{"compound": "trigonal Pb2SnS2Te", "space_group": "No. 164", "method": "CAM-B3LYP", "theoretical band gap [eV]": 2.81}